Simulation summary

formula & system & method & remark & partial charge of the reacting O atom at the transition state from Bader analysis [e] & partial charge of the reacting Cl atom at the transition state from Bader analysis [e] \\
\hline
amorphous HfO$_{2}$ film surface with an areal OH density of 6.7/nm² & reaction [C5H7O2]* + HfCpCl3 → Cl* + [C5H7O2]Hf(C5H5)Cl2* (HfCpCl3 = trichloro(cyclopentadienyl)hafnium) at a full inhibitor layer of acetylacetone (enol) (bound by Hacac + OH* → C5H7O2* + H2O; 3.3 per nm²), less one molecule per cell,, 1.19 nm² supercell & r2SCAN+rVV10 & an unconfirmed saddle; one patch of a glass that a learned potential made & -1.25 & -0.63 \\